DFT results

Crystal, Space group, System, Functional, Remark, Result
ScRbCs2At6, Fm-3m, "neutral scandium self-interstitial, simulation box of 30 atoms", DFT-r2SCAN, doubtful: two programs disagree under PBEsol, net spin magnetization integrated over the cell 0.002 μB
InAg2NaCl6, R3, "cadmium substituting for indium, 1/4 substitution", DFT-PBEsol, doubtful, net spin magnetization integrated over the cell 0.185 μB; largest single-site spin moment (m_max) 0.023 μB